Computed values

Within PET-MAD-S 1.6 (machine-learned potential), Na4RaP2 in R-3m, No. 166 is found to have a volume per atom of 26 Å³ per atom.